ZrNi4As2 (zirconium nickel arsenide) in P4_2/mnm by r²SCAN (remark: the magnetic order is undecided) → net magnetic moment μ 0.1 μB per atom
MgGa2O4 (magnesium gallate) in P2_1/c by DD-r2SCANH with spin-orbit coupling → theoretical band-gap energy 6.2 eV